First-principles data

1T-VSe2 (#164), zirconium-for-vanadium substitution (Zr_V), 1-in-9 replacement
functional: rev-vdW-DF2
remark: not the ground state; doubtful
density of states N(E) averaged over approximately EF ± 0.4 eV: 0.653 states/eV per atom

rhombohedral Sc4AgCu2Zn (#166), cadmium-for-copper substitution (Cd_Cu), 1-in-8 replacement
functional: BEEF-vdW
density of states N(E) averaged over approximately EF ± 0.4 eV: 0.953 states/eV per atom

monoclinic Mo2VSe6 (#8)
functional: HSE06
density of states N(E) averaged over approximately EF ± 0.4 eV: 0.062 states/eV per atom
degree of spin polarisation around EF: -48.58 %
largest local magnetic moment (spin contribution): 1.161 μ_B

tetragonal MgLa2Al7 (#115), silicon-for-aluminum substitution (Si_Al) (site 2 of 5), 1-in-28 replacement
functional: MS1
density of states N(E) averaged over approximately EF ± 0.4 eV: 0.443 states/eV per atom

orthorhombic TiIrP (#62), neutral titanium-on-iridium antisite defect (Ti_Ir), 24-atom supercell
functional: N12
density of states N(E) averaged over approximately EF ± 0.4 eV: 0.563 states/eV per atom

rhombohedral AgIn3Sn2S8 (#160), bromine-for-sulfur substitution (Br_S) (next to 1 Ag, 2 In and 1 Sn), 1-in-16 replacement
functional: HSE03
remark: doubtful: the average over energy may be far from the value at the Fermi level itself, and can even change the other way
density of states N(E) averaged over approximately EF ± 0.4 eV: 0.056 states/eV per atom

hexagonal Hf2Ta2AlC3 (#194), zirconium-for-hafnium substitution (Zr_Hf), 6.25% Zr-doped
functional: HSE06
density of states N(E) averaged over approximately EF ± 0.4 eV: 0.209 states/eV per atom

monoclinic Zr3C2N (#12)
functional: r²SCAN
density of states N(E) averaged over approximately EF ± 0.4 eV: 0.176 states/eV per atom

trigonal LiBa3Nb2O9 (#164), neutral lithium-on-barium antisite defect (Li_Ba) (site 1 of 2), 45-atom supercell
functional: optB86b-vdW
density of states N(E) averaged over approximately EF ± 0.4 eV: 0.700 states/eV per atom

infinite-layer LaNiO2, gallium-for-nickel substitution (Ga_Ni), 1-in-8 replacement
functional: r²SCAN
density of states N(E) averaged over approximately EF ± 0.4 eV: 0.076 states/eV per atom
degree of spin polarisation around EF: -28.68 %
total magnetization of the cell: 1.3 μ_B
largest local magnetic moment (spin contribution): 1.111 μ_B

RhPd3Te6 (R3), Br substituting for Te (site 2 of 2), 1 in 18
functional: PBEsol
density of states N(E) averaged over approximately EF ± 0.4 eV: 0.525 states/eV per atom

Ta2GaC MAX phase (P63/mmc), Bi substituting for Ga, 1 in 8
functional: BEEF-vdW
density of states N(E) averaged over approximately EF ± 0.4 eV: 0.401 states/eV per atom